Ca3AgIn3Sn2 (space group P-62m) / DFT (r2SCAN) / g(EF): 0.21 per eV per atom
Pd5Bi4 (space group C2/m) / DFT (r2SCAN) / g(EF): 0.46 per eV per atom